Task: estimate the r²SCAN result for B on Si's site next to Ge on Si's site in α-quartz SiO2 [P3221] (charge -1).
Answer: Bader charge on a single O atom at 2.9 Å from the defect centre -1.48 e, Bader charge on a single Si atom at 3.3 Å from the defect centre 3.25 e, average Bader charge of 2 Si atoms 3.6 Å from the defect center 3.25 e, Bader charge on a single O atom at 3.6 Å from the defect centre -1.63 e, Bader charge on a single Si atom at 3.8 Å from the defect centre 3.25 e and Bader charge on a single Si atom at 3.9 Å from the defect centre 3.25 e